Computed values

| formula | space group | case | method | remark | result |
|---|---|---|---|---|---|
| Ba2CaHfZr2O9 | Amm2 | - | DFT (PBE) | doubtful | hole effective mass (harmonic mean over directions) 1.341 m0 |
| rucklidgeite (PbBi2Te4) | R-3m | - | optB88-vdW | - | hole effective mass (harmonic mean over directions) 0.157 m0 |
| CaY2TeSe3 | Pm | - | DFT (PBEsol) | - | hole effective mass (harmonic mean over directions) 0.330 m0; VRH shear modulus G 27.36 GPa; Young's modulus (Voigt–Reuss–Hill average) 67.36 GPa; frequency of the highest optical mode at Γ in the computed cell 223.4 cm-1; mixing enthalpy with respect to P2/m CaY2Te4 and P2/m CaY2Se4 7.501 meV atom⁻¹; νH 0.231 |
| Sr2ZrSnO6 | I4/m | - | SCAN | doubtful | hole effective mass (harmonic mean over directions) 2.267 m0 |
| AgCuCl2 | P3m1 | - | PBE+D3 | - | hole effective mass (harmonic mean over directions) 0.832 m0 |
| HfSnGeSi3N8 | Pm | - | GLLB-SC | doubtful | hole effective mass (harmonic mean over directions) 1.592 m0 |
| ordered Hf0.5Zr0.5Sn0.5Ge0.5O4 | Pm | - | DFT (PBEsol) | - | hole effective mass (harmonic mean over directions) 1.729 m0; VRH shear modulus G 100.9 GPa; Young's modulus (Voigt–Reuss–Hill average) 261.6 GPa; frequency of the highest optical mode at Γ in the computed cell 779.5 cm-1; mixing enthalpy with respect to P2/m HfSn2GeO8 and P2/m HfZr2GeO8 -0.755 meV atom⁻¹; νH 0.296 |
| beta-PbO | Pbcm | sheet, 2 layers | rVV10 | doubtful | hole effective mass (harmonic mean over directions) 1.621 m0 |
| BiSbAs2O10 | P-1 | - | BLYP | - | hole effective mass (harmonic mean over directions) 2.543 m0 |
| HfSSe | C2/m | 2D slab, 1 layer thick | GLLB-SC | - | hole effective mass (harmonic mean over directions) 0.228 m0 |
| MnBi2Se2Te2 | R3m | - | PBE+D3(BJ) | - | hole effective mass (harmonic mean over directions) 0.135 m0; maximum site-projected spin moment 4.210 Bohr magnetons |
| ordered AlP0.6As0.4 | Imm2 | - | DFT (PBE) | - | hole effective mass (harmonic mean over directions) 0.299 m0 |
| ordered Cs0.25Rb0.75Cl | Im-3m | - | DFT (PBEsol) | - | hole effective mass (harmonic mean over directions) 1.601 m0; VRH shear modulus G 11.38 GPa; Young's modulus (Voigt–Reuss–Hill average) 28.62 GPa; frequency of the highest optical mode at Γ in the computed cell 137.8 cm-1; mixing enthalpy with respect to Pm-3m RbCl and Pm-3m CsCl 7.904 meV atom⁻¹; νH 0.258 |
| ordered Si0.5Ge2.5N4 | I-4 | - | WC | doubtful | hole effective mass (harmonic mean over directions) 1.429 m0 |
| boron nitride | P-6m2 | 2D slab, 1 layer thick | vdW-DF-cx | - | hole effective mass (harmonic mean over directions) 0.648 m0 |
| ordered Ba0.5Sr0.5ZrO3 | I4mm | - | DFT (PBE) | doubtful | hole effective mass (harmonic mean over directions) 1.355 m0 |
| ordered BiSBr0.5Cl0.5 | Pmn21 | - | LAK | - | hole effective mass (harmonic mean over directions) 0.791 m0 |
| ordered Ba0.5Sr0.5Zr0.5Ti0.5O3 | F-43m | - | PBE+U | doubtful | hole effective mass (harmonic mean over directions) 1.197 m0 |
| PtZnO2 | P4/nmm | sheet, 1 layer | rev-vdW-DF2 | doubtful | hole effective mass (harmonic mean over directions) 1.292 m0 |
| zinc indium sulfide | P63mc | - | PBE+D3(BJ) | doubtful: the gap is so narrow that the bands may be inverted | hole effective mass (harmonic mean over directions) 0.355 m0 |
| Cs2Li2BrCl3 | P-4m2 | - | DFT (PBE) | doubtful | hole effective mass (harmonic mean over directions) 1.040 m0 |
| In2Ga4P2SbAs3 | P1 | - | DFT (LDA) | doubtful: the gap is so narrow that the bands may be inverted | hole effective mass (harmonic mean over directions) 0.054 m0 |
| LaY5Nb2O14 | C2/m | - | DFT (r2SCAN) | - | hole effective mass (harmonic mean over directions) 1.995 m0 |
| ordered Na0.75Li0.25AlO2 | C2 | - | DFT (PBE) | - | hole effective mass (harmonic mean over directions) 2.571 m0; mixing enthalpy with respect to P41212 LiAlO2 and P41212 NaAlO2 17.09 meV atom⁻¹ |